Calculated properties

Compound; System; Functional; Remark; net atomic charge on the attacked Zr (Bader) [e]; Bader charge of the leaving oxygen [e]; Partial charge (Bader) on the molecule's N [e]; Bader charge q(H) of the transferred atom [e]
vitreous ZrSiO4; reaction Zr-O + NH3 → Zr-NH2 + H-O of one molecule with one Zr-O bond, at one 2.24 Å bond picked as typical, with the attacked Zr bonded to 6 O, and the leaving O to 1 Si and 2 Zr at angles of 106° and 129° to the bond, at the transition state; r²SCAN+rVV10; "a learned potential made the glass; other bonds change too; the attacked bond doesn't fully break"; 2.62; -1.44; -1.50; 0.60